compound & system & method & remark & core-level Co 2p3/2 binding-energy shift (relative to the substrate's own line) [eV] & initial-state part of the Co 2p3/2 shift (relative to the substrate's own line) [eV] & final-state (screening) part of the Co 2p3/2 shift (relative to the substrate's own line) [eV] \\
\hline
adsorbate-free CoSi$_{2}$(111) cut to expose an intact Si-Co-Si sandwich layer & surface Co atom (bonded to 7 Si, and to S of the adsorbate; 0.5 Å below the adsorbate-free surface's top heavy atom) beside reacted H2S (split into SH (on Co and Si) and H (on Co)), coverage 0.91 × 10¹⁴ cm⁻² & r²SCAN ΔSCF on r²SCAN+rVV10 geometries & its lab check passed, but had no case like this; other products may be lower & -0.17 & -0.02 & -0.15 \\
clean Co(0001) & surface Co atom (bonded to 9 Co, and to C and W of the adsorbate; level with the adsorbate-free surface's top heavy atom; one of 2 alike) beside reacted W(CO)6 (split into C5O5W (on Co) and CO (on Co)), coverage 1.19 × 10¹⁴ cm⁻² & r²SCAN ΔSCF on r²SCAN+rVV10 geometries & its lab check passed, but had no case like this; other products may be lower; about the mean of a spin-split line & -0.05 & -0.09 & 0.04 \\